Simulation summary

r2SCAN run on rhombohedral Al2O3 in #167, cleavage along a (01-12) plane doped with Sc at Al sites, corundum-type structure, 2.05 Sc per nm² or 1 per 2 primitive cells of the plane, neutral cell, cut between atomic planes 1.35 Å apart, with O outermost on both sides finished: cleavage stress σ at an opening of 0.25 Å (unrelaxed) = 36.5 GPa, cleavage stress σ at an opening of 0.4 Å (unrelaxed) = 40.4 GPa, cleavage stress σ at an opening of 0.45 Å (unrelaxed) = 40.2 GPa, cleavage stress σ at an opening of 0.65 Å (unrelaxed) = 35.8 GPa, cleavage stress σ at an opening of 0.9 Å (unrelaxed) = 27.3 GPa, cleavage stress σ at an opening of 1.4 Å (unrelaxed) = 13.3 GPa